Simulation summary

r2SCAN+rVV10 gives CdZn(CN2)2 in I212121 (temperature: 300) a lattice thermal conductivity in its best direction at 300 K by the Boltzmann equation in r2SCAN of 2.98 W/(m K), a mean lattice thermal conductivity with one isotope of each element at 300 K by the Boltzmann equation in r2SCAN of 1.95 W/(m K), a share of the heat-carrying phonons' scattering that is by four-phonon collisions at 300 K by the Boltzmann equation in r2SCAN of 47.1 %, a free path beyond which half of the heat is carried at 300 K by the Boltzmann equation in r2SCAN of 15.3 nm, a lattice thermal conductivity along a at 300 K by the Boltzmann equation in r2SCAN of 1.46 W/(m K) and a lattice thermal conductivity along b at 300 K by the Boltzmann equation in r2SCAN of 1.40 W/(m K).

r2SCAN+rVV10 predicts that NaSb5Te8 in P2/m has a magnetic moment of 0.00 μB/atom.

rVV10 predicts that HfNb2S9 in P2_1/m, monoclinic has a magnetic moment of 0.00 μB/atom.

G0W0@r2SCAN, with spin-orbit coupling where it matters, at 300 K gives Ruddlesden-Popper Sr2TiO4 in I4/mmm a density-of-states mass of the electrons by G0W0 of 2.05 mₑ.

a thermal average over PBEsol's bands (fitted to HSE06's, with spin-orbit coupling) gives AgBS2 in I-42d (carriers: both) an electrons' conductivity mass on HSE06's bands of 0.370 mₑ and a holes' conductivity mass on HSE06's bands of 1.001 mₑ.

anisotropic Eliashberg theory in r2SCAN predicts that Tm5Pb2Ge2 in Cmce has a superconducting temperature by anisotropic Eliashberg theory in r2SCAN of 0.0 K.

r2SCAN predicts that BaGa2Al2 in I4/mmm has a volume of 22.4 Å³/atom.

PBEsol gives La2YMg2 in I4/mmm a magnetic moment of 0.00 μB/atom.